{"formula": "Ge3Te2O12", "sg": "P2_1/c, no. 14", "xc": "HSE06", "magnetization M [μB/atom]": 0.00}